Calculated properties

DFT-r2SCAN gives CsBiF4 (space group C2) an average of the 4 shortest interatomic distances from the Bi site of 2.238 angstrom.
DFT-r2SCAN predicts that mercury bismuth iodide (Hg3BiI3) (space group Pm) has an average of the 4 shortest interatomic distances from the Bi site of 2.820 angstrom.
DFT-r2SCAN gives In7GaAs4Bi4 (space group Pm) an average of the 4 shortest interatomic distances from the Bi site of 2.859 angstrom.